First-principles data

crystal; system; functional; remark; result
second transition state in the aqueous cleavage of the Si-O bond of Si(OSi(OH)3)2F-OSi(OH)3 (a cluster model of SiO2) by OH⁻; "3 further explicit waters, etchant at 1 mol/L, associative path; at this point: H transfer"; ωB97M-V/SMD//B3LYP-D4; -; "Si-O Wiberg bond order (bond to the leaving group) 0.57; intrinsic atomic orbital charge on the central Si 1.93 e; intrinsic atomic orbital charge on the leaving O -1.01 e"
unimolecular decomposition of MoCl4(OH)(g) to MoCl3(OH)(g) and Cl(g); -; CCSD(T)//ωB97X-D3(BJ); "not checked against measurements; some of this molecule's thresholds have a large triples correction"; bond dissociation energy at 0 K 2.23 eV
fluorinated monoclinic HfO2(001) (7.6 bridging F per nm²) after a further 0.9 replacements per nm² of O by 2 F; recoil ejection of HfF from the surface, HfF with its bridging ligands kicked collectively along the outward normal, 5 Hf–O + 1 Hf–F + 1 F–Hf bonds to the surface, Hf depth 2.23 Å below the top atom, cell area 1.06 nm², 0 K; RPBE on r2SCAN geometries; not checked against measurements; frozen-atom removal energy (to take neutral HfF far away with every atom frozen) 18.85 eV
unfunctionalized (0001) face of hexagonal La2O3; C atom (bonded to O and 2 C) of intact adsorbed hexafluoroacetylacetone (enol), areal coverage of 0.83 per square nanometer; r2SCAN on r2SCAN+rVV10 geometries; a little less sure, as it converged slowly; "Bader charge of C (with the core hole, counting its charge) -0.40 e; adsorbate's gain of Bader electrons with the core hole (which overstates the charge transfer) 0.22"
low-cristobalite SiO2 (101) facet terminated by single silanols at 4.9/nm²; "O atom (in C4H13N2O3Si; bonded to 2 O) of the adsorbed product of the step O-SiH(NMe2)2* + O3 → O-Si(NMe2)2(OOOH)* (earlier: SiH(NMe2)3 binds at O-H and loses NMe2 as HNMe2), areal coverage of 0.61 per square nanometer"; PBEsol ΔSCF on r2SCAN+rVV10 geometries; "its lab check passed, but had no case like this; the product may have lower forms; less sure, as electrons probably drifted into a level that the hole pulls down"; "core-level O 1s binding energy (from the vacuum level of the adsorbate-free surface, calibrated to one measured line) 540.61 eV; core-level O 1s binding-energy shift (relative to the substrate's own line) 2.67 eV"
rutile tin dioxide; Mn atom occupying a Sn lattice site (MnSn), charge 0, spin 3/2, about D2h symmetry, nucleus: O with 3 Sn at 2.06 to 2.08 Å, 4.62 Å from the atom with the most spin, mean of 2 alike; DD-PBE0 on HSE06 geometries; -; "isotropic ¹⁷O hyperfine coupling a 0.28 MHz; axial ¹⁷O hyperfine coupling b (A∥ = a + 2b) 0.26 MHz; quadrupole coupling eQVzz/h of ¹⁷O 6.82 MHz; net spin on the atom (in its Voronoi cell) -0.005 electrons"
Ge(100)-(2×1) with every dimer capped by one OH and one H, the OH groups aligned on one side of the row; "N atom (in C6H18N3Sn; bonded to 2 C and Sn; one of 3 alike) of the adsorbed product of the step O-H* + Sn(NMe2)4 → O-Sn(NMe2)3* + HNMe2, areal coverage of 0.78 per square nanometer"; HSE06 ΔSCF on r2SCAN+rVV10 geometries; "not checked against measurements; the product may have lower forms"; core-level N 1s binding-energy shift (relative to N bonded to 2 C and Sn in gaseous Sn(NMe2)4) -0.34 eV
*AlHF → *AlH + *F on NiAl(100) (Al-terminated); -; harmonic transition-state theory on rev-vdW-DF2; this method missed its lab check on barriers; "log10 of the forward rate constant in s⁻¹ (200 °C) 7.5; log10 of the forward rate constant in s⁻¹ (300 °C) 8.3; log10 of the forward rate constant in s⁻¹ (400 °C) 8.8; log10 of the backward rate constant in s⁻¹ (300 °C, per site at unit coverages) 5.6"
AlH(CH3) on CO-covered, Al-terminated RuAl(100) (CO coverage 11.2 nm⁻²); 1.07 nm² of surface per periodic cell; r2SCAN+rVV10//rev-vdW-DF2; "the same calculation in rev-vdW-DF2 missed its lab check on clean surfaces; the layer rearranges into a higher form than its reference, and a lower one may exist; an adsorbed state may be short-lived"; formation energy (against Al(s) and CH4(g)) 0.88 eV
the first intermediate in the aqueous cleavage of the Si-O bond of Si(OH)2F-OSiH3 (a cluster model of SiO2) by water; "4 further explicit waters, in pure water, associative path; at this point: adduct"; ωB97M-V/SMD//B3LYP-D4; -; "Si-O Wiberg bond order (bond to the leaving group) 0.68; intrinsic atomic orbital charge on the central Si 1.92 e; intrinsic atomic orbital charge on the leaving O -1.03 e"
(NH2 + H)/AlN(10-10) at full coverage (one NH2 atop each surface Al, one H atop each surface N); band of the antisymmetric N-H stretch of hydrogen-bonded NH2 bonded to Al (one mode per cell) at the reacting site before the step N-H* + N-Hf(NH2)3* → (N)2Hf(NH2)2* + NH3 (earlier: HfCl4 binds at N-H and loses Cl as HCl, then NH3 replaces the grafted group's Cl with NH2, releasing HCl (three times)), cell covering 0.9 square nanometres; rev-vdW-DF2; -; mean length of the stretching bonds 1.025 Å
hydroxylated w-ZnO(10-10), 3.0 OH_t + 3.0 OH_b + 3.0 H2O per nm²; "C atom (in C4H10AlO; bonded to 3 H and Al) of the adsorbed product of the step O-H* + AlMe2(OiPr) → O-AlMe(OiPr)* + CH4, areal coverage of 0.75 per square nanometer"; HSE06 ΔSCF on r2SCAN+rVV10 geometries; "not checked against measurements; the product may have lower forms"; core-level C 1s binding-energy shift (relative to C bonded to 3 H and Al in gaseous AlMe2(OiPr)) -1.24 eV
missing N atom near the interface of a HfO2 film on GaN(0001); 1.5 Å into the GaN from interface 1, the Ga face, (0001), of GaN against HfO2, total charge +1, reaction: the N vacancy + H2 → 2 H on its cations; HISS; "one path at one site in one model; a doubtful saddle; may include a change elsewhere in the stack; no saddle lies above both ends; more than one step, with one saddle converged; the path dips below its end; not checked against measurements"; reverse barrier 2.11 eV
O vacancy near the interface of SiO2 on the (0001) and (000-1) faces of 4H-SiC; 5.6 Å into the amorphous SiO2 from interface 2, the C face, (000-1), of 4H-SiC against SiO2, total charge 0, reaction: Si-Si + a free H atom → Si• + H-Si, or a bridge of H; HSE06; "one path at one site in one model; not checked against measurements"; "energy of the initial state relative to the neutral site alone and a free H atom 0.05 eV; energy of the transition state relative to the neutral site alone and a free H atom 0.20 eV; energy of the final state relative to the neutral site alone and a free H atom -1.01 eV"
reaction of Sn(CH3)(NH2)3 with NH3 to form Sn(NH2)4 and CH4 in the gas phase; -; ωB97X-D3(BJ); -; "activation entropy at 298 K and 1 bar (from separated reactants, singlet path) -166.8 J/(mol K); zero-point contribution to the activation enthalpy (from separated reactants, singlet path) -3.4 kJ/mol"
amorphous indium-gallium oxide (1:5 In:Ga); "Ga atom (bonded to 4 O; 3.19 Å from the defect) at an O vacancy with one H 2.8 Å away (charge -1; as H on metal; the missing O was bonded to 3 Ga; the metals nearest to the vacant site are Ga at 1.5 Å, Ga at 1.7 Å, Ga at 2.2 Å, Ga at 3.2 Å and Ga at 3.3 Å)"; r2SCAN; "such values missed their lab check; a learned potential made the glass; metals trap two of the electrons, and in HSE06 such forms are almost never as stable as charge +1"; "quadrupole coupling C_Q of ⁷¹Ga -16.0 MHz; field-gradient asymmetry η 0.53"
NaCl-type AlN with 8.33% Li and 16.7% Ti substitution on the cation sublattice; fully relaxed, single Al36Ti8Li4N48 SQS; r2SCAN+rVV10; -; volume per cation site 17.06 Å³
CH3NC(CH3)NCH2 adsorbed on Ru(10-15) with an B precoverage of 23.6 nm⁻²; 1.35 nm² of surface per periodic cell; RPBE//rev-vdW-DF2; "the same calculation in rev-vdW-DF2 missed its lab check on clean surfaces; the surface itself rearranges; the search may have missed a lower arrangement of the layer"; "adsorption energy (negative if bound) -4.01 eV; change in adsorption energy from the clean surface (positive if weaker) -1.69 eV"
an O vacancy near the interface of Al2O3 on In-terminated InAs(001); 0.4 Å into the amorphous Al2O3 from interface 1, the upper cation-terminated (001) face of InAs against Al2O3, total charge 0, reaction: the O vacancy + H2 → 2 H on its cations; HSE06; "one path at one site in one model; the H2 is bound to the site; an end point may not be fully relaxed; may include a change elsewhere in the stack; not checked against measurements"; "energy of the transition state relative to the neutral site alone and H2 in the gas 0.66 eV; energy of the final state relative to the neutral site alone and H2 in the gas -0.31 eV"
shorted metal-ferroelectric-metal structure of Pca2_1 Hf0.5Zr0.5O2(111) with Ru(0001) as top and bottom electrodes; 6 cation planes thick, ordered alloy, hcp Ru strained to fit the film, abrupt single-domain model, polarization counted from cubic fluorite, with Nb in place of the metal of the electrode's first plane at its top interface, at the top electrode; LDA on r2SCAN+rVV10 geometries; "the same calculation in r2SCAN+rVV10 missed its lab check; includes any change in the interface's bonding"; change in the electron barrier on polarization switching (pointing away from the electrode minus toward it) -0.22 eV
wurtzite gallium nitride; N-In pair (N_i–In_Ga), net spin moment: 2 μB for charge +1, 1 μB for charge 0, metastable defect configuration for charge 0; DD-r2SCAN; "the pair isn't bound at some charges; such values missed their lab check"; "vertical emission energy if radiative (electron capture at charge +1) 0.51 eV; vertical photoionization energy (electron release from charge 0) 2.57 eV; vertical emission energy if radiative (hole capture at charge 0) 1.12 eV; vertical photoionization energy (hole release from charge +1) 3.18 eV"
reaction [As(H3SiO4)(OH)2](aq) ⇌ [As(H2SiO4)(OH)2]⁻(aq) + H⁺(aq); ligand, in any protonation state: silicate; r2SCAN-D4/SMD//B3LYP-D4 with 12 explicit outer waters; "the same calculation in ωB97M-V/SMD missed its lab check; the method's mean absolute error on like measurements is 2.6 log units"; pKa at 25 °C 7.2
o-Hf0.5Zr0.5O2 (Pca2₁, polar); in-plane lattice fixed to the polar phase's (011) plane at +2% biaxial strain, most stable orientation of this phase, one Hf16Zr16O64 special quasirandom structure; r2SCAN; not checked against measurements; theoretical band gap 4.56 eV
α-alumina; Zn-La pair (ZnAl–LaAl), charge 0, spin 1/2, about C1 symmetry, nucleus: O with 2 Al at 1.87 to 1.91 Å, 1 Zn at 2.06 Å, 1 O at 2.14 Å and 1 La at 2.19 Å, 2.14 Å from the atom with the most spin; HSE06; -; "principal ¹⁷O hyperfine value (smallest in size) -18.5 MHz; principal ¹⁷O hyperfine value (middle in size) -19.5 MHz; principal ¹⁷O hyperfine value (largest in size) -196 MHz; core-polarization part of the isotropic ¹⁷O hyperfine coupling 49.4 MHz"
decomposition of surface-bound CH3CH(CH3)O to surface-bound CH3C(CH3)O and hydrogen adatom on Pt(111); -; harmonic transition-state theory on RPBE//rev-vdW-DF2; -; "log10 of the forward rate constant in s⁻¹ (200 °C) 13.0; log10 of the forward rate constant in s⁻¹ (300 °C) 13.1; log10 of the forward rate constant in s⁻¹ (400 °C) 13.1; log10 of the backward rate constant in s⁻¹ (300 °C, per site at unit coverages) 3.1"
one Ga atom on free-standing monolayer 1H-MoTe2 with two Te vacancies, one in each face and as close as they can be; where it lands, in a periodic sheet of 61 atoms; r2SCAN+rVV10; -; "highest filled level relative to the vacuum (on the atom's side) -4.76 eV; lowest empty level relative to the vacuum (on the atom's side) -4.23 eV"
a shorted capacitor of polar (Pca21) Hf0.5Zr0.5O2 (111) between Ir(111) electrodes; 6 cation planes thick, ordered alloy, fcc Ir strained to fit the film, abrupt single-domain model, polarization counted from cubic fluorite, with 1 O added for each outermost cation at its top interface, polarized away from the top interface, at the interface that the polarization points toward; r2SCAN+rVV10; not checked against measurements; "areal density of contacts from the film's Hf to the electrode's Ir 13.3 per nm²; shortest length of contacts from the film's Hf to the electrode's Ir 2.99 Å; mean length of contacts from the film's Hf to the electrode's Ir 3.33 Å"
low-density amorphous InGaZnO4 (4.75 g/cm³); "O atom (bonded to 2 In, 1 Ga and 1 Zn; 2.93 Å from the defect) at an O vacancy with one H 3.0 Å away (charge -1; as H on metal; the missing O was bonded to 2 In and 1 Zn; the metals nearest to the vacant site are In at 1.4 Å, In at 2.4 Å, Zn at 2.6 Å, Ga at 3.1 Å and In at 3.7 Å)"; r2SCAN; "not checked against measurements; a learned potential made the glass; metals trap two of the electrons, and in HSE06 such forms are almost never as stable as charge +1; without the cell's charged background, about 0.2 eV higher per unit of positive charge; with the core hole its sign may differ"; "initial-state O 1s binding-energy shift (relative to its element's mean in the defect-free film) -0.18 eV; initial-state O 1s binding-energy shift (relative to the same atom without the defect) -0.21 eV"
reaction of SiCl3OCH3 with CH3OH to form SiCl2(OCH3)2 and HCl in the gas phase; -; ωB97X-D3(BJ); -; "Si-O distance (new bond in the first product) 1.61 Å; Si-O Mayer bond order (new bond in the first product) 1.29; Hirshfeld charge on the Si in the first product 0.46 e; H-Cl distance (new bond in the second product) 1.28 Å; H-Cl Mayer bond order (new bond in the second product) 0.99"
H-decorated V_Ga near the SiO2/polar-face GaN interface; 3.3 Å from the SiO2/Ga-face GaN(0001) interface (interface 1), on the GaN side; HSE06; "one site in one model; not checked against measurements"; passivation reaction energy (negative if exothermic) exchanging atoms with H2 molecules (Fermi level at mid-gap of GaN) -2.71 eV
zinc-blende gallium arsenide; Ir atom occupying a Ga lattice site (IrGa), charge 0, spin 1, about Cs symmetry, nucleus: As with 4 Ga at 2.45 to 2.46 Å, 6.19 Å from the atom with the most spin, mean of 4 alike; HSE06; "the ground state is unsure; the isotropic part lacks core polarization; in a test radical the isotropic part was over 25% off the all-electron value"; "isotropic ⁷⁵As hyperfine coupling a 30.9 MHz; axial ⁷⁵As hyperfine coupling b (A∥ = a + 2b) 3.41 MHz"
reaction CuI* + H* → Cu* + HI* on Al/Cu-terminated θ-CuAl2(101); -; RPBE//rev-vdW-DF2; this method puts whole depositions too far uphill; reaction energy (each species adsorbed separately) 1.47 eV